When orthorhombic Zr2V2FeCo (Amm2, #38) is calculated with r²SCAN, the largest atomic moment is 2.37 μB, the magnetisation is 0.00 T and the size of the spin polarisation at Fermi level is 0.00 %.
When the (021) surface of La8Sc7RhO24 (P-1) is calculated with r²SCAN, the surface energy is 1.28 J/m².
When FeOCl-type zirconium nitride bromide is calculated with r2SCAN+rVV10, the net moment is 0.00 μB per atom.
When orthorhombic CaMg4Zn2 (Cmmm, #65) is calculated with r²SCAN, the bulk modulus is 42 GPa.
We ran r2SCAN+D4 on monoclinic Sb3Se2 (C2/m, #12) and found that its bulk modulus is 27 GPa.
When tetragonal Ti2WSi2(211) (P4/mbm, #127) is calculated with r²SCAN, the surface energy is 2.28 J/m².
When hexagonal InGaS3 (P6_1, #169) is calculated with r2SCAN+rVV10, averaged at 300 K, the mean hole mass is 3.04 mₑ.
When orthorhombic ZrPtSi(101) (Pnma, #62) is calculated with r²SCAN, the work function is 3.68 eV.